{"compound": "Ta₂NbV₃Mn₆", "space_group": "Cmmm", "system": "+1% (010) biaxial strain", "method": "PET-OMat-S (machine-learned potential)", "strain energy per atom [meV atom⁻¹]": 2.702, "direction-averaged in-plane stress σ_ip (positive for tension) [GPa]": 3.277}
{"compound": "Sn2GePb5", "space_group": "P3m1", "method": "PET-OMat-S (machine-learned potential)", "formation energy per atom [eV atom⁻¹]": 0.23}
{"compound": "VMn3Ga2C2", "space_group": "P3m1", "method": "r2SCAN meta-GGA", "DOS within ~0.2 eV of E_F [states/eV per atom]": 0.352, "spin polarization near the Fermi level [%]": -37.29, "maximum atom-resolved spin moment [μ_B]": 2.684}
{"compound": "TiNbMn₂", "space_group": "P4/mmm", "method": "PET-OMat-S (machine-learned potential)", "G_H [GPa]": 72.68, "E_Hill [GPa]": 192.6, "elastic stiffness coefficient c11 [GPa]": 339.3, "elastic stiffness coefficient c12 [GPa]": 108.1, "elastic stiffness coefficient c13 [GPa]": 103.7, "elastic stiffness coefficient c33 [GPa]": 337.8}
{"compound": "Mg₃ZnNi₂In₃", "space_group": "P6̄2m", "method": "optPBE-vdW", "mean atomic volume [Å³ per atom]": 18.3}
{"compound": "MgScGaO₄", "space_group": "Imma", "method": "GGA-PBEsol", "θ_D from the mean sound velocity [K]": 666.2}
{"compound": "Ag₂S (silver sulphide)", "space_group": "Cmcm", "method": "HSEsol", "calculated E_gap [eV]": 2.11, "experiment": "Ag2S (P21/c): band gap = 1.14 eV"}
{"compound": "Hg₅SSe₃Te", "space_group": "R3m", "method": "PET-MAD-S 1.6 (machine-learned potential)", "formation energy per atom [eV atom⁻¹]": -0.23}
{"compound": "Sc₂N", "space_group": "I4₁/amd", "method": "GGA-PBEsol", "softest optical mode frequency at q = 0 (negative if unstable) [cm^-1]": 202.5, "phonon-limited basal-plane resistivity at 300 K [micro-ohm cm]": 87.09, "c-axis ρ_e-ph at 300 K [micro-ohm cm]": 58.02, "electron-phonon mass enhancement parameter λ": 0.605, "electron mean free path at 300 K [nm]": 2.594}
{"compound": "CdSc₃N", "space_group": "Pm3̄m", "method": "GGA-PBEsol", "remark": "without LO-TO splitting", "top zone-centre optical mode [cm^-1]": 441}
{"compound": "Sc₆NiRu₂Ir₃", "space_group": "C2/m", "system": "uniaxially strained by +1% along [010]", "method": "r2SCAN meta-GGA", "remark": "without LO-TO splitting", "top zone-centre optical mode [cm^-1]": 289}
{"compound": "Zr₃SeS₅", "space_group": "R3", "system": "+0.5% (0001) biaxial strain", "method": "HSE06+D3", "calculated E_g^dir [eV]": 2.151, "strain energy per atom [meV atom⁻¹]": 0.489, "direction-averaged in-plane stress σ_ip (positive for tension) [GPa]": 0.758}
{"compound": "Sn₅C₃Si₂", "space_group": "Cm", "method": "HISS", "calculated E_gap [eV]": 0.00}
{"compound": "K₂AgSb", "space_group": "Cmcm", "system": "uniaxially strained by -1.5% along [100]", "method": "r2SCAN meta-GGA", "strain energy per atom [meV atom⁻¹]": 0.930, "σ (uniaxial, tension positive) [GPa]": -0.589}
{"compound": "LiCd2Ti6C3", "space_group": "Cm", "method": "AM05", "remark": "doubtful: it includes the strain energy of another functional's geometry", "formation energy per atom [eV atom⁻¹]": -0.52}
{"compound": "skippenite (Bi₂Se₂Te)", "system": "under +3.6% shear between [11̄00] and [112̄0]", "method": "DFT-LDA", "strain energy per atom [meV atom⁻¹]": 3.878, "shear stress [GPa]": 1.181}